First-principles data

[DFT (r2SCAN)] HgZn4SSe4 (space group I-4m2): electron effective mass = 0.11 m_e
[DFT (r2SCAN)] ordered AlP0.2As0.6Sb0.2 (space group Imm2, no. 44), cell parameters taken from Ga5PAs3Sb (remark: doubtful): electron effective mass = 0.35 m_e
[r2SCAN+D3(BJ)] C18H4Cl4As4S4 (space group P-1, no. 2), +3% [001] uniaxial strain: electron effective mass = 2.15 m_e
[BLYP] PbTaNO2 (space group Imma, no. 74) (remark: doubtful): electron effective mass = 0.39 m_e
[SG4] potassium metathiosilicate (space group C2/m, no. 12): electron effective mass = 0.86 m_e
[hybrid DFT (HSE06)] ordered K0.5Rb2.5AgBr2 (space group C2/m, no. 12), -2.25% [100] uniaxial strain: electron effective mass = 0.62 m_e
[DFT (r2SCAN)] Ba2Mg2Sb3 (space group C2/m, no. 12), +1% [001] uniaxial strain, lateral dimensions fixed (remark: doubtful): electron effective mass = 0.48 m_e
[hybrid DFT (HSE06)] ZnGeS3 (space group R-3, no. 148): electron effective mass = 0.20 m_e